intermetallic Mo3Ru (space group P2/m, No. 10) was studied in r2SCAN meta-GGA, where its ΔE_f equals 0.1 eV/atom.